Calculated properties

According to SCAN, cubic CdGeFe4O8 in F-43m (remark: doubtful: it includes the strain energy of another functional's geometry) has a formation enthalpy of -1.54 eV per atom.
At the r²SCAN level, orthorhombic Ni3PtGe2Si2 in Amm2 shows a formation enthalpy of -0.29 eV per atom.
At the AM05 level, monoclinic tungsten diphosphide (remark: doubtful: it includes the strain energy of another functional's geometry) shows a formation enthalpy of -0.48 eV per atom.
According to GGA-PBEsol, orthorhombic Si3C2Ge in Imm2 has a formation enthalpy of 0.09 eV per atom.
At the PET-OMat-S+D3(BJ) (machine-learned potential) level, rhombohedral cadmium mercury sulfide (Cd4HgS5) in R3m shows a formation enthalpy of -0.58 eV per atom.
According to r²SCAN, rhombohedral intermetallic OsPt4 in R-3m (remark: doubtful: it includes the strain energy of another functional's geometry) has a formation enthalpy of 0.04 eV per atom.
At the LDA level, cubic Hf4C3N in Pm-3m shows a formation enthalpy of -1.38 eV per atom.
When HfO2 (P21/c) is measured, the formation enthalpy is -1117.6 kJ/mol (monoclinic, 298 K, combustion calorimetry). At the GGA-PBEsol level, monoclinic hafnium oxide in P21/c (remark: doubtful: it includes the strain energy of another functional's geometry) shows a formation enthalpy of -3.56 eV per atom.